Relaxed structures from a DFT study of the aqueous cleavage of the Si-N bond of SiF3-N(CH3)2 (a cluster model of SiCN) by F⁻; 3 further explicit waters

They can include metastable forms and fragments. Learned potentials proposed many of the starting structures.

The reactants' complex (2 C, 4 F, 12 H, 1 N, 3 O and 1 Si atoms, charge -1, singlet), relaxed in B3LYP-D4 in a continuum of water:
23
pbc="F F F"
C -2.106 -0.375 -0.072
N -1.021 -0.564 0.902
C -1.436 -0.353 2.299
Si 0.303 -1.525 0.561
F 0.731 -1.391 -0.965
F 1.549 -1.125 1.465
F 0.139 -3.096 0.799
F 1.818 1.991 -1.466
O 3.647 0.215 -1.002
O 0.292 2.206 0.631
O 0.179 0.84 -3.115
H -1.737 -0.512 -1.097
H -2.931 -1.087 0.107
H -2.502 0.649 0.017
H -2.232 -1.06 2.588
H -1.819 0.673 2.417
H -0.584 -0.482 2.982
H 3.244 -0.634 -1.231
H 2.933 0.891 -1.183
H -0.131 1.332 0.704
H 0.881 2.128 -0.17
H 0.811 1.284 -2.482
H -0.03 -0.004 -2.688

The products' complex (2 C, 4 F, 12 H, 1 N, 3 O and 1 Si atoms, charge -1, singlet), relaxed in B3LYP-D4 in a continuum of water:
23
pbc="F F F"
C 1.692 1.687 0.521
N 1.12 0.752 -0.471
C 2.05 0.352 -1.549
Si -1.541 -1.317 1.183
F -1.273 0.356 1.469
F -1.95 -0.879 -0.489
F -1.224 -1.62 2.852
F -3.213 -1.112 1.563
O -1.436 1.464 -1.601
O -1.781 -3.014 0.824
O 0.169 -1.459 0.762
H 2.016 2.606 0.014
H 2.554 1.211 1.009
H 0.924 1.92 1.268
H 2.921 -0.149 -1.105
H 2.377 1.242 -2.103
H 1.53 -0.338 -2.225
H -1.725 0.63 -1.156
H -1.893 2.174 -1.126
H 0.354 -2.289 0.303
H -2.708 -3.264 0.927
H 0.768 -0.123 0.024
H 0.268 1.172 -0.894

An intermediate (2 C, 4 F, 12 H, 1 N, 3 O and 1 Si atoms, charge -1, singlet), relaxed in B3LYP-D4 in a continuum of water:
23
pbc="F F F"
C -0.395 1.428 -1.359
N -0.665 0.528 -0.214
C -2.118 0.47 0.067
Si 0.56 0.751 1.386
F 0.043 -0.823 1.832
F -0.746 1.418 2.239
F 1.001 2.308 0.865
F 1.544 0.868 2.764
O 1.825 0.026 0.416
O 1.636 -1.919 -1.418
O -0.438 -2.983 0.142
H 0.674 1.41 -1.6
H -0.689 2.451 -1.095
H -0.973 1.1 -2.236
H -2.658 0.147 -0.836
H -2.308 -0.24 0.879
H -2.473 1.464 0.365
H -0.404 -0.41 -0.528
H 2.453 0.688 0.098
H 2.447 -2.448 -1.379
H 1.76 -1.199 -0.74
H -0.351 -2.305 0.84
H 0.274 -2.73 -0.488

An intermediate (2 C, 4 F, 12 H, 1 N, 3 O and 1 Si atoms, charge -1, singlet), relaxed in B3LYP-D4 in a continuum of water:
23
pbc="F F F"
C 0.659 1.319 0.558
N 0.216 0.031 1.108
C 1.127 -0.396 2.18
Si -1.457 -0.462 1.095
F -1.135 -1.943 1.845
F -2.061 -1.3 -0.192
F -2.496 -0.102 2.323
F -1.988 0.966 0.311
O 0.484 -0.018 -3.173
O -1.874 1.3 -2.463
O 1.273 -1.512 -1.016
H 0.519 2.15 1.274
H 0.129 1.565 -0.367
H 1.736 1.258 0.325
H 0.858 -1.386 2.559
H 1.118 0.319 3.025
H 2.161 -0.439 1.796
H 1.2 0.62 -3.313
H 0.783 -0.568 -2.405
H -1.037 0.843 -2.708
H -1.934 1.191 -1.495
H 0.868 -2.392 -1.021
H 0.851 -1.04 -0.248

An intermediate (2 C, 4 F, 12 H, 1 N, 3 O and 1 Si atoms, charge -1, singlet), relaxed in B3LYP-D4 in a continuum of water:
23
pbc="F F F"
C 2.042 -0.626 -0.181
N 0.605 -0.65 0.099
C 0.103 -2.019 -0.016
Si 0.056 0.374 1.525
F 1.528 0.376 2.354
F -0.656 1.388 2.719
F -0.525 -0.958 2.409
F 0.442 1.784 0.654
O -2.114 1.935 -1.382
O -0.184 0.346 -2.236
O -1.728 0.404 0.71
H 2.427 0.402 -0.151
H 2.63 -1.233 0.535
H 2.238 -1.032 -1.191
H -0.985 -2.049 0.12
H 0.558 -2.71 0.721
H 0.33 -2.418 -1.022
H -1.801 2.845 -1.269
H -1.368 1.448 -1.838
H -2.418 0.565 1.374
H 0.61 0.758 -2.606
H 0.098 0.005 -1.292
H -1.888 1.066 -0.036

A reactant or product on its own (2 C, 3 F, 6 H, 1 N and 1 Si atoms, singlet), relaxed in B3LYP-D4 in a continuum of water:
13
pbc="F F F"
C -0.325 1.297 -0.69
N -0.006 0.086 0.069
C 1.265 0.148 0.796
Si -0.873 -1.321 -0.084
F -0.45 -2.32 -1.263
F -0.768 -2.225 1.226
F -2.416 -1.037 -0.366
H -1.297 1.203 -1.193
H 0.445 1.496 -1.456
H -0.371 2.165 -0.011
H 1.251 0.993 1.505
H 1.438 -0.775 1.367
H 2.11 0.291 0.101
